Simulation summary

- Y5S7 [C2/m], neutral S interstitial, 36-atom cell, S-rich: LDA (remark: doubtful: it includes the strain energy of another functional's geometry) defect formation enthalpy ΔH_f -1.18 eV